Calculated properties

Task: estimate the r2SCAN meta-GGA result for Be_i diffusion in Si2N2O (Cmc2_1) (path: the lowest for long-range travel along one line, charge +2) (remark: not checked against measurements).
Answer: E_m 0.95 eV

Task: estimate the RPBE on r²SCAN geometries result for vacancy-assisted potassium migration in RuTi (Pm-3m) (substitutional on the Ti site, paired with V_Ti) (remark: not checked against measurements; an upper bound; activation energies built on it missed their lab check).
Answer: E_m (3D) 2.52 eV and peak energy of the highest impurity–vacancy exchange step, measured from the most strongly bound impurity–vacancy pair 0.67 eV

Q: What does HSE06 hybrid DFT give for diffusion of the O vacancy along the (100) twin boundary in monoclinic HfO2 (charge 0) (remark: the same calculation in r2SCAN missed its lab check; not relaxed in its magnetic state)?
A: The diffusion barrier along [001] is 1.95 eV, the lowest-direction migration energy relative to bulk is -0.14 eV and the migration barrier in the easiest direction minus the bulk's, plus the segregation energy is -0.13 eV.

Task: estimate the optB86b-vdW on r²SCAN geometries result for interstitial vanadium diffusion in TaN (P-6m2) (remark: not checked against measurements).
Answer: E_m in the (001) plane 2.79 eV, E_m (3D) 3.20 eV and dissolution energy of V at the rate-limiting saddle point (reference: bulk vanadium) 12.07 eV

Task: estimate the r2SCAN meta-GGA result for diffusion of the pair of substitutional S and a vacancy on Cu sites in bulk θ-CuAl2 (remark: this method missed its lab check; the defect's lowest form includes an antisite, and might come apart; a path might leave an antisite behind).
Answer: migration energy barrier 1.31 eV

Q: What does r2SCAN meta-GGA give for Cu_i diffusion in zinc blende CdTe (F-43m) (path: the lowest for long-range travel, charge +1) (remark: not checked against measurements)?
A: The E_m is 0.44 eV.

Task: estimate the optB86b-vdW on r²SCAN geometries result for Re_i diffusion in V2AlC (P6_3/mmc) (remark: not checked against measurements).
Answer: E_m in the (001) plane 0.69 eV, upper bound on the migration barrier for three-dimensional diffusion 4.82 eV and dissolution energy of Re at the rate-limiting saddle point (reference: bulk rhenium) 4.67 eV

Q: What does RPBE give for diffusion of the O interstitial or interstitialcy along the Σ5 (310)[001] symmetric tilt grain boundary in rock-salt TiN (remark: not checked against measurements)?
A: The diffusion barrier along [001] is 2.54 eV, the diffusion barrier along [1-30] is 2.37 eV, the lowest-direction migration energy relative to bulk is 1.49 eV and the migration barrier in the easiest direction minus the bulk's, plus the segregation energy is -2.93 eV.